Simulation summary

| formula | symmetry | system | functional | density of states within about 0.2 eV of the Fermi energy [states/eV per atom] | ΔH relative to I4/mmm [meV atom⁻¹] |
|---|---|---|---|---|---|
| BaPd2As2 | P4/mmm | at 3 GPa | WC | 0.365 | 28.97 |